Computed values

Q: What does r2SCAN+rVV10 give for an isolated slab with 7 metal-atom layers built from bulk ferroelectric Pca21 HfO2 in the (010) orientation (polar axis c, bare) (remark: not checked against measurements)?
A: The mean Bader charge of the cations in cation layer 7 from the higher-vacuum-level face is 2.59 e.